- orthorhombic YScInN3 (space group Imm2), uniaxially strained by -0.75% along [001]: MS2 average electron effective mass 0.41 mₑ
- monoclinic AsSeCl (space group P2_1/m): vdW-DF2 k at 193 nm 1.339
- monoclinic C10H4N4S4 (space group P2_1/c), P = 4 GPa: rVV10 (remark: doubtful) orientationally averaged effective hole mass (harmonic average) 0.856 mₑ
- triclinic Zr3Au3Zn3Al2Ga (space group P-1), keeping the Ti3Au3Zn3Al2Ga lattice: PBEsol density of states N(E) averaged over approximately EF ± 0.4 eV 0.444 states/eV per atom
- rhombohedral PdAuSn6 (space group R-3), keeping the NiAuSn6 lattice: rSCAN density of states N(E) averaged over approximately EF ± 0.2 eV 0.382 states/eV per atom
- tetragonal BeNi2Si (space group P4/mmm): PBEsol E_f -0.51 eV per atom
- trigonal Ru5RhPt2 (space group P3m1), uniaxially strained by +0.75% along [11-20]: r2SCAN density of states N(E) averaged over approximately EF ± 0.2 eV 1.002 states/eV per atom, total energy per atom referenced to zero strain 0.929 meV per atom, uniaxial stress (+ tensile, − compressive) 2.993 GPa
- orthorhombic Ca2Ni6Cu3Ag (space group Imm2), uniaxially strained by +0.75% along [001]: r2SCAN density of states N(E) averaged over approximately EF ± 0.4 eV 0.943 states/eV per atom, total energy per atom referenced to zero strain 0.340 meV per atom, uniaxial stress (+ tensile, − compressive) 1.054 GPa